MgZn2 (C2/c) was studied in DFT (PBEsol), where its density of states N(E) averaged over approximately EF ± 0.2 eV equals 0.256 states/eV per atom.
Within PBE+SOC, HfZrCN (P3m1) is found to have a density of states N(E) averaged over approximately EF ± 0.2 eV of 0.321 states/eV per atom and a mean magnitude of the group velocity on the Fermi surface of 5.041 10⁵ m/s.
Within DFT (PBEsol), VHfCN (R3m) ((0001) in-plane biaxial strain of -1%) is found to have a density of states N(E) averaged over approximately EF ± 0.2 eV of 0.416 states/eV per atom, a mean magnitude of the group velocity on the Fermi surface of 4.228 10⁵ m/s, an E(ε) − E(0) of 3.781 meV per atom and a direction-averaged in-plane stress σip (positive for tension) of -5.977 GPa.
Within DFT (PBEsol), NiCu2Al (F-43m) is found to have a density of states N(E) averaged over approximately EF ± 0.2 eV of 0.416 states/eV per atom and a mean magnitude of the group velocity on the Fermi surface of 7.896 10⁵ m/s.
Within DFT (PBE), intermetallic RuAuAg2 (Pmm2) is found to have a density of states N(E) averaged over approximately EF ± 0.2 eV of 0.731 states/eV per atom and a mean magnitude of the group velocity on the Fermi surface of 3.569 10⁵ m/s.
PbGe2C (R3m) was studied in r2SCAN meta-GGA, where its density of states N(E) averaged over approximately EF ± 0.2 eV equals 0.085 states/eV per atom.
Within DFT (PBEsol), the titanium gallium antimonide TiGaSb (Fdd2) (+2.25% shear, axes [001] and [010]) is found to have a density of states N(E) averaged over approximately EF ± 0.2 eV of 0.389 states/eV per atom, an E(ε) − E(0) of 1.469 meV per atom and a stress in shear of 1.153 GPa.
Within DFT (PBEsol), the tantalum niobium carbide Ta3NbC4 (Cmmm) (+3% (001) biaxial strain, out-of-plane dimension fixed) is found to have a density of states N(E) averaged over approximately EF ± 0.2 eV of 0.352 states/eV per atom, an E(ε) − E(0) of 44.80 meV per atom and a direction-averaged in-plane stress σip (positive for tension) of 21.08 GPa.
A15 Mo3Pt (-2.4% strain applied along the [111] axis) was studied in WC, where its density of states N(E) averaged over approximately EF ± 0.2 eV equals 0.990 states/eV per atom.
NbPt2S2Te4 (P3m1) ((0001) in-plane biaxial strain of +1%) was studied in PBE+D3(BJ), where its density of states N(E) averaged over approximately EF ± 0.2 eV equals 0.586 states/eV per atom, its E(ε) − E(0) equals 1.609 meV per atom and its direction-averaged in-plane stress σip (positive for tension) equals 1.151 GPa.
Within r2SCAN meta-GGA, the scandium titanium nitride ScTi3N4 (Pm-3m) is found to have a density of states N(E) averaged over approximately EF ± 0.2 eV of 0.384 states/eV per atom.
the tantalum niobium phosphide TaNb3P4 (Pmm2) was studied in DFT (PBEsol) (remark: doubtful), where its density of states N(E) averaged over approximately EF ± 0.2 eV equals 0.114 states/eV per atom.
Within DFT (PBEsol), the hafnium nickel antimonide Hf6NiSb2 (P-62m) ((0001) in-plane biaxial strain of +1%) is found to have a density of states N(E) averaged over approximately EF ± 0.2 eV of 0.553 states/eV per atom, an E(ε) − E(0) of 2.901 meV per atom and a direction-averaged in-plane stress σip (positive for tension) of 2.421 GPa.
the strontium silver gold phosphide Sr2AgAuP2 (P-6m2) was studied in DFT (PBE), where its density of states N(E) averaged over approximately EF ± 0.2 eV equals 0.031 states/eV per atom.
SbGaB2N4 (Amm2) (constrained to the AlGaB2N4 lattice) was studied in DFT (PBEsol), where its density of states N(E) averaged over approximately EF ± 0.2 eV equals 0.155 states/eV per atom.
Within DFT (PBEsol), MgCd (Fd-3m) (on the lattice of LiCd) is found to have a density of states N(E) averaged over approximately EF ± 0.2 eV of 0.326 states/eV per atom and a mean magnitude of the group velocity on the Fermi surface of 10.73 10⁵ m/s.
Within DFT (PBE), HfTiSi2 (P21/m) (+1% biaxial strain in the (100) plane) is found to have a density of states N(E) averaged over approximately EF ± 0.2 eV of 0.284 states/eV per atom, an E(ε) − E(0) of 2.730 meV per atom and a direction-averaged in-plane stress σip (positive for tension) of 2.972 GPa.
Within DFT (PBEsol), GeC (Cm) is found to have a density of states N(E) averaged over approximately EF ± 0.2 eV of 0.153 states/eV per atom.
Within DFT-LDA, Bi2RuFeO6 (C2/m) (at 1.5 GPa) is found to have a density of states N(E) averaged over approximately EF ± 0.2 eV of 0.721 states/eV per atom, a spin polarisation near the Fermi level of -35.30 % and a maximum local spin moment of 3.138 μB.
Within PBEsol+D3(BJ), intermetallic MgAg2Al (Fm-3m) (constrained to the MgAg2Cd lattice) is found to have a density of states N(E) averaged over approximately EF ± 0.2 eV of 0.211 states/eV per atom and a mean magnitude of the group velocity on the Fermi surface of 13.04 10⁵ m/s.
Within DFT (PBE), W2Mo3 (C2/m) (+2% uniaxial strain along [001], other dimensions held) is found to have a density of states N(E) averaged over approximately EF ± 0.2 eV of 0.578 states/eV per atom, an E(ε) − E(0) of 7.774 meV per atom and a σ_uniaxial (tensile > 0) of 7.797 GPa.
Within optB88-vdW, RePBr (P-6m2) is found to have a density of states N(E) averaged over approximately EF ± 0.2 eV of 0.890 states/eV per atom.
CCOC (Ca2CuO2Cl2) (I4/mmm) ((001) in-plane biaxial strain of +2.4%) was studied in DFT (PBEsol), where its density of states N(E) averaged over approximately EF ± 0.2 eV equals 0.146 states/eV per atom, its E(ε) − E(0) equals 10.70 meV per atom and its direction-averaged in-plane stress σip (positive for tension) equals 4.536 GPa.
TiAl3-type TaGa3 was studied in TPSS, where its density of states N(E) averaged over approximately EF ± 0.2 eV equals 0.195 states/eV per atom and its mean magnitude of the group velocity on the Fermi surface equals 3.727 10⁵ m/s.
Within PW91, Mn6PbGeC2 (P4/mmm) (remark: doubtful: the average over energy may be far from the value at the Fermi level itself, and can even change the other way) is found to have a density of states N(E) averaged over approximately EF ± 0.2 eV of 0.796 states/eV per atom and a spin polarisation near the Fermi level of -47.99 %.
Within DFT (PBEsol), SnTiO2Se (Pmm2) (constrained to the SnTiO2S lattice) is found to have a density of states N(E) averaged over approximately EF ± 0.2 eV of 0.066 states/eV per atom.
intermetallic TaW3 (Pm-3n) ((110) in-plane biaxial strain of +1%) was studied in DFT (PBEsol), where its density of states N(E) averaged over approximately EF ± 0.2 eV equals 0.668 states/eV per atom, its E(ε) − E(0) equals 3.997 meV per atom and its direction-averaged in-plane stress σip (positive for tension) equals 3.977 GPa.
Within DFT-LDA, platinum(IV) selenide (PtSe2) (P-3m1) (constrained to the PtS2 lattice) is found to have a density of states N(E) averaged over approximately EF ± 0.2 eV of 0.234 states/eV per atom.
B11 TiCu (6 GPa) was studied in DFT (PBEsol), where its density of states N(E) averaged over approximately EF ± 0.2 eV equals 0.577 states/eV per atom and its mean magnitude of the group velocity on the Fermi surface equals 4.083 10⁵ m/s.
Within r2SCAN meta-GGA, NiWMo2 (Cmm2) (+1.6% uniaxial strain along [100], other dimensions held) is found to have a density of states N(E) averaged over approximately EF ± 0.2 eV of 0.750 states/eV per atom and a mean magnitude of the group velocity on the Fermi surface of 4.664 10⁵ m/s.
ZrNbSi2 (Pmmm) was studied in DFT (PBEsol), where its density of states N(E) averaged over approximately EF ± 0.2 eV equals 0.570 states/eV per atom and its mean magnitude of the group velocity on the Fermi surface equals 5.163 10⁵ m/s.
beta-divanadium hydride (C2/m) ((001) in-plane biaxial strain of -1.5%) was studied in AM05, where its density of states N(E) averaged over approximately EF ± 0.2 eV equals 0.736 states/eV per atom and its mean magnitude of the group velocity on the Fermi surface equals 3.385 10⁵ m/s.